{"formula": "isolated neutral O–Re atom pair", "case": "lowest electronic state found, relative to the separated-atom limit", "xc": "scalar-relativistic r²SCAN", "remark": "not checked against measurements", "two-body interaction energy at 0.2 Å separation [eV]": 9377.6, "two-body interaction energy at 0.25 Å separation [eV]": 5750.4, "two-body interaction energy at 0.3 Å separation [eV]": 3729.2, "two-body interaction energy at 0.35 Å separation [eV]": 2484.8, "two-body interaction energy at 0.4 Å separation [eV]": 1709.1, "two-body interaction energy at 0.45 Å separation [eV]": 1212.7}
{"formula": "isolated neutral K–Cr atom pair", "case": "lowest electronic state found, relative to the separated-atom limit", "xc": "scalar-relativistic MP2", "remark": "not checked against measurements; less sure, as one determinant describes the pair poorly", "two-body interaction energy at 2 Å separation [eV]": 2.194, "two-body interaction energy at 2.2 Å separation [eV]": 1.125, "two-body interaction energy at 2.4 Å separation [eV]": 0.470, "two-body interaction energy at 2.6 Å separation [eV]": 0.054, "two-body interaction energy at 2.8 Å separation [eV]": -0.198}
{"formula": "isolated neutral Kr–Pb atom pair", "case": "lowest electronic state found, relative to the separated-atom limit", "xc": "scalar-relativistic r²SCAN", "remark": "not checked against measurements; lacks spin-orbit coupling, which matters here", "two-body interaction energy at 3 Å separation [eV]": -0.026, "two-body interaction energy at 3.25 Å separation [eV]": -0.086}
{"formula": "isolated neutral Ga–As atom pair", "case": "lowest electronic state found, relative to the separated-atom limit", "xc": "scalar-relativistic CCSD(T)", "remark": "not checked against measurements", "two-body interaction energy at 2.2 Å separation [eV]": -1.546}
{"formula": "isolated neutral H–He atom pair", "case": "lowest electronic state found, relative to the separated-atom limit", "xc": "scalar-relativistic PBE0", "remark": "not checked against measurements", "two-body interaction energy at 0.25 Å separation [eV]": 39.17, "two-body interaction energy at 0.3 Å separation [eV]": 26.82, "two-body interaction energy at 0.35 Å separation [eV]": 19.26, "two-body interaction energy at 0.4 Å separation [eV]": 14.44, "two-body interaction energy at 0.45 Å separation [eV]": 11.23, "two-body interaction energy at 0.5 Å separation [eV]": 8.999}
{"formula": "isolated neutral Ti–V atom pair", "case": "lowest electronic state found, relative to the separated-atom limit", "xc": "scalar-relativistic Hartree-Fock", "remark": "not checked against measurements", "two-body interaction energy at 0.5 Å separation [eV]": 973.8, "two-body interaction energy at 0.6 Å separation [eV]": 538.3, "two-body interaction energy at 0.7 Å separation [eV]": 292.2, "two-body interaction energy at 0.8 Å separation [eV]": 171.4, "two-body interaction energy at 0.9 Å separation [eV]": 106.0, "two-body interaction energy at 1 Å separation [eV]": 66.93}
{"formula": "isolated neutral He–Hf atom pair", "case": "lowest electronic state found, relative to the separated-atom limit", "xc": "scalar-relativistic ωB97M-V", "remark": "not checked against measurements; lacks spin-orbit coupling, which matters here", "two-body interaction energy at 2 Å separation [eV]": 0.499, "two-body interaction energy at 2.2 Å separation [eV]": 0.359, "two-body interaction energy at 2.4 Å separation [eV]": 0.272, "two-body interaction energy at 2.6 Å separation [eV]": 0.206, "two-body interaction energy at 2.8 Å separation [eV]": 0.155, "two-body interaction energy at 3 Å separation [eV]": 0.097}
{"formula": "isolated neutral Be–Ti atom pair", "case": "lowest electronic state found, relative to the separated-atom limit", "xc": "scalar-relativistic r²SCAN", "remark": "not checked against measurements", "two-body interaction energy at 0.07 Å separation [eV]": 11168.7, "two-body interaction energy at 0.1 Å separation [eV]": 6603.8, "two-body interaction energy at 0.125 Å separation [eV]": 4652.7, "two-body interaction energy at 0.15 Å separation [eV]": 3450.0, "two-body interaction energy at 0.2 Å separation [eV]": 2071.7, "two-body interaction energy at 0.25 Å separation [eV]": 1321.5}
{"formula": "isolated neutral Li–Bi atom pair", "case": "lowest electronic state found, relative to the separated-atom limit", "xc": "scalar-relativistic ωB97M-V", "remark": "not checked against measurements; lacks spin-orbit coupling, which matters here", "two-body interaction energy at 0.7 Å separation [eV]": 163.2, "two-body interaction energy at 0.8 Å separation [eV]": 102.8, "two-body interaction energy at 0.9 Å separation [eV]": 65.76, "two-body interaction energy at 1 Å separation [eV]": 42.86, "two-body interaction energy at 1.1 Å separation [eV]": 28.51, "two-body interaction energy at 1.2 Å separation [eV]": 19.30}
{"formula": "isolated neutral P–Pd atom pair", "case": "lowest electronic state found, relative to the separated-atom limit", "xc": "scalar-relativistic Hartree-Fock", "remark": "not checked against measurements", "two-body interaction energy at 2 Å separation [eV]": -0.034}
{"formula": "an isolated pair of neutral Re atoms", "case": "lowest electronic state found, relative to the separate atoms", "xc": "scalar-relativistic MP2", "remark": "not checked against measurements; lacks spin-orbit coupling, which matters here", "two-body interaction energy at 1.3 Å separation [eV]": 57.11, "two-body interaction energy at 1.4 Å separation [eV]": 31.45}
{"formula": "single gas-phase pair of neutral Pt atoms", "case": "lowest electronic state found, relative to the separated-atom limit", "xc": "scalar-relativistic LDA", "remark": "not checked against measurements; lacks spin-orbit coupling, which matters here", "two-body interaction energy at 2 Å separation [eV]": -3.299, "two-body interaction energy at 2.2 Å separation [eV]": -4.697}
{"formula": "isolated neutral Ti–Zn atom pair", "case": "lowest electronic state found, relative to the separated-atom limit", "xc": "scalar-relativistic PBE0", "remark": "not checked against measurements", "two-body interaction energy at 0.5 Å separation [eV]": 1149.0, "two-body interaction energy at 0.6 Å separation [eV]": 603.8, "two-body interaction energy at 0.7 Å separation [eV]": 344.9, "two-body interaction energy at 0.8 Å separation [eV]": 210.8, "two-body interaction energy at 0.9 Å separation [eV]": 133.7, "two-body interaction energy at 1 Å separation [eV]": 85.84}
{"formula": "isolated neutral Cl–Au atom pair", "case": "lowest electronic state found, relative to the separated-atom limit", "xc": "scalar-relativistic r²SCAN", "remark": "not checked against measurements", "two-body interaction energy at 1.3 Å separation [eV]": 33.49, "two-body interaction energy at 1.4 Å separation [eV]": 20.02, "two-body interaction energy at 1.5 Å separation [eV]": 11.18, "two-body interaction energy at 1.6 Å separation [eV]": 5.427, "two-body interaction energy at 1.8 Å separation [eV]": -0.546, "two-body interaction energy at 2 Å separation [eV]": -2.653}
{"formula": "isolated neutral Co–Ni atom pair", "case": "lowest electronic state found, relative to the separated-atom limit", "xc": "scalar-relativistic r²SCAN", "remark": "not checked against measurements", "two-body interaction energy at 0.25 Å separation [eV]": 8058.6, "two-body interaction energy at 0.3 Å separation [eV]": 5208.5, "two-body interaction energy at 0.35 Å separation [eV]": 3553.5, "two-body interaction energy at 0.4 Å separation [eV]": 2475.0, "two-body interaction energy at 0.45 Å separation [eV]": 1691.0, "two-body interaction energy at 0.5 Å separation [eV]": 1176.6}
{"formula": "an isolated pair of neutral Zr and Tl atoms", "case": "lowest electronic state found, relative to the separate atoms", "xc": "scalar-relativistic Hartree-Fock", "remark": "not checked against measurements; lacks spin-orbit coupling, which matters here", "two-body interaction energy at 1.8 Å separation [eV]": 14.07, "two-body interaction energy at 2 Å separation [eV]": 6.545, "two-body interaction energy at 2.2 Å separation [eV]": 2.636, "two-body interaction energy at 2.4 Å separation [eV]": 0.727, "two-body interaction energy at 2.6 Å separation [eV]": -0.106}
{"formula": "isolated neutral P–Mo atom pair", "case": "lowest electronic state found, relative to the separated-atom limit", "xc": "scalar-relativistic r²SCAN", "remark": "not checked against measurements", "two-body interaction energy at 1.1 Å separation [eV]": 68.26, "two-body interaction energy at 1.2 Å separation [eV]": 42.98, "two-body interaction energy at 1.3 Å separation [eV]": 26.96, "two-body interaction energy at 1.4 Å separation [eV]": 15.93, "two-body interaction energy at 1.5 Å separation [eV]": 8.590, "two-body interaction energy at 1.6 Å separation [eV]": 3.754}
{"formula": "an isolated pair of neutral Rb and Hg atoms", "case": "lowest electronic state found, relative to the separate atoms", "xc": "scalar-relativistic LDA", "remark": "not checked against measurements", "two-body interaction energy at 1.4 Å separation [eV]": 49.13, "two-body interaction energy at 1.5 Å separation [eV]": 33.76, "two-body interaction energy at 1.6 Å separation [eV]": 23.48, "two-body interaction energy at 1.8 Å separation [eV]": 11.80, "two-body interaction energy at 2 Å separation [eV]": 6.201, "two-body interaction energy at 2.2 Å separation [eV]": 3.334}
{"formula": "an isolated pair of neutral Zr and Te atoms", "case": "lowest electronic state found, relative to the separate atoms", "xc": "scalar-relativistic PBE0", "remark": "not checked against measurements", "two-body interaction energy at 0.8 Å separation [eV]": 608.8, "two-body interaction energy at 0.9 Å separation [eV]": 382.4, "two-body interaction energy at 1 Å separation [eV]": 251.0, "two-body interaction energy at 1.1 Å separation [eV]": 169.3, "two-body interaction energy at 1.2 Å separation [eV]": 115.5, "two-body interaction energy at 1.3 Å separation [eV]": 78.61}
{"formula": "isolated neutral Cr–Cs atom pair", "case": "lowest electronic state found, relative to the separated-atom limit", "xc": "scalar-relativistic LDA", "remark": "not checked against measurements", "two-body interaction energy at 1.3 Å separation [eV]": 48.05, "two-body interaction energy at 1.4 Å separation [eV]": 31.82, "two-body interaction energy at 1.5 Å separation [eV]": 21.11, "two-body interaction energy at 1.6 Å separation [eV]": 13.98, "two-body interaction energy at 1.8 Å separation [eV]": 6.146, "two-body interaction energy at 2 Å separation [eV]": 2.407}
{"formula": "isolated neutral Mn–Pb atom pair", "case": "lowest electronic state found, relative to the separated-atom limit", "xc": "scalar-relativistic LDA", "remark": "not checked against measurements; lacks spin-orbit coupling, which matters here", "two-body interaction energy at 1 Å separation [eV]": 186.8, "two-body interaction energy at 1.1 Å separation [eV]": 122.5, "two-body interaction energy at 1.2 Å separation [eV]": 80.36, "two-body interaction energy at 1.3 Å separation [eV]": 52.62, "two-body interaction energy at 1.4 Å separation [eV]": 33.90, "two-body interaction energy at 1.5 Å separation [eV]": 21.73}
{"formula": "isolated neutral Li–Cu atom pair", "case": "lowest electronic state found, relative to the separated-atom limit", "xc": "scalar-relativistic CCSD(T)", "remark": "not checked against measurements", "two-body interaction energy at 0.07 Å separation [eV]": 10675.5, "two-body interaction energy at 0.1 Å separation [eV]": 6258.3, "two-body interaction energy at 0.125 Å separation [eV]": 4374.7, "two-body interaction energy at 0.15 Å separation [eV]": 3198.8, "two-body interaction energy at 0.2 Å separation [eV]": 1840.6, "two-body interaction energy at 0.25 Å separation [eV]": 1127.5}
{"formula": "an isolated pair of neutral Ar and Zn atoms", "case": "lowest electronic state found, relative to the separate atoms", "xc": "scalar-relativistic MP2", "remark": "not checked against measurements", "two-body interaction energy at 0.2 Å separation [eV]": 10137.2, "two-body interaction energy at 0.25 Å separation [eV]": 6267.5, "two-body interaction energy at 0.3 Å separation [eV]": 4033.3, "two-body interaction energy at 0.35 Å separation [eV]": 2720.5, "two-body interaction energy at 0.4 Å separation [eV]": 1921.3, "two-body interaction energy at 0.45 Å separation [eV]": 1407.7}
{"formula": "isolated neutral F–K atom pair", "case": "lowest electronic state found, relative to the separated-atom limit", "xc": "scalar-relativistic LDA", "remark": "not checked against measurements", "two-body interaction energy at 1.5 Å separation [eV]": -1.116, "two-body interaction energy at 1.6 Å separation [eV]": -3.080, "two-body interaction energy at 1.8 Å separation [eV]": -5.178}
{"formula": "isolated neutral Fe–Cu atom pair", "case": "lowest electronic state found, relative to the separated-atom limit", "xc": "scalar-relativistic MP2", "remark": "not checked against measurements; less sure, as one determinant describes the pair poorly", "two-body interaction energy at 1 Å separation [eV]": 75.20}
{"formula": "an isolated pair of neutral Li and W atoms", "case": "lowest electronic state found, relative to the separate atoms", "xc": "scalar-relativistic CCSD(T)", "remark": "not checked against measurements", "two-body interaction energy at 0.125 Å separation [eV]": 9297.0, "two-body interaction energy at 0.15 Å separation [eV]": 6629.1, "two-body interaction energy at 0.2 Å separation [eV]": 3660.3, "two-body interaction energy at 0.25 Å separation [eV]": 2216.5, "two-body interaction energy at 0.3 Å separation [eV]": 1444.7, "two-body interaction energy at 0.35 Å separation [eV]": 988.0}
{"formula": "isolated neutral Ne–Zr atom pair", "case": "lowest electronic state found, relative to the separated-atom limit", "xc": "scalar-relativistic PBE0", "remark": "not checked against measurements", "two-body interaction energy at 1.1 Å separation [eV]": 44.11, "two-body interaction energy at 1.2 Å separation [eV]": 29.43, "two-body interaction energy at 1.3 Å separation [eV]": 19.50, "two-body interaction energy at 1.4 Å separation [eV]": 12.84, "two-body interaction energy at 1.5 Å separation [eV]": 8.457, "two-body interaction energy at 1.6 Å separation [eV]": 5.618}
{"formula": "an isolated pair of neutral Lu and Pt atoms", "case": "lowest electronic state found, relative to the separate atoms", "xc": "scalar-relativistic Hartree-Fock", "remark": "not checked against measurements; lacks spin-orbit coupling, which matters here", "two-body interaction energy at 1.8 Å separation [eV]": 3.924, "two-body interaction energy at 2 Å separation [eV]": -0.261}
{"formula": "isolated neutral Mn–In atom pair", "case": "lowest electronic state found, relative to the separated-atom limit", "xc": "scalar-relativistic PBE0", "remark": "not checked against measurements", "two-body interaction energy at 0.7 Å separation [eV]": 595.3, "two-body interaction energy at 0.8 Å separation [eV]": 359.6, "two-body interaction energy at 0.9 Å separation [eV]": 230.2, "two-body interaction energy at 1 Å separation [eV]": 151.9, "two-body interaction energy at 1.1 Å separation [eV]": 101.0, "two-body interaction energy at 1.2 Å separation [eV]": 68.13}
{"formula": "isolated neutral Ge–Xe atom pair", "case": "lowest electronic state found, relative to the separated-atom limit", "xc": "scalar-relativistic LDA", "remark": "not checked against measurements", "two-body interaction energy at 0.7 Å separation [eV]": 829.8, "two-body interaction energy at 0.8 Å separation [eV]": 504.3, "two-body interaction energy at 0.9 Å separation [eV]": 310.6, "two-body interaction energy at 1 Å separation [eV]": 197.7, "two-body interaction energy at 1.1 Å separation [eV]": 130.4, "two-body interaction energy at 1.2 Å separation [eV]": 88.25}
{"formula": "isolated neutral S–Hg atom pair", "case": "lowest electronic state found, relative to the separated-atom limit", "xc": "scalar-relativistic r²SCAN", "remark": "not checked against measurements", "two-body interaction energy at 0.7 Å separation [eV]": 613.1, "two-body interaction energy at 0.8 Å separation [eV]": 370.3, "two-body interaction energy at 0.9 Å separation [eV]": 225.7, "two-body interaction energy at 1 Å separation [eV]": 140.3, "two-body interaction energy at 1.1 Å separation [eV]": 88.94, "two-body interaction energy at 1.2 Å separation [eV]": 57.07}
{"formula": "an isolated pair of neutral Cu and Re atoms", "case": "lowest electronic state found, relative to the separate atoms", "xc": "scalar-relativistic r²SCAN", "remark": "not checked against measurements; lacks spin-orbit coupling, which matters here", "two-body interaction energy at 1.6 Å separation [eV]": 7.776, "two-body interaction energy at 1.8 Å separation [eV]": 1.732, "two-body interaction energy at 2 Å separation [eV]": -0.809, "two-body interaction energy at 2.2 Å separation [eV]": -1.703}